ordered Cd0.6Zn0.4Se0.4Te0.6 in Imm2, -1% biaxial strain in the (010) plane
functional: DFT (PBEsol)
volume: 28.7 Å³ per atom

Ge4SSe3 in R-3m
functional: PET-MAD-S 1.6 (machine-learned potential)
bulk modulus: 57 GPa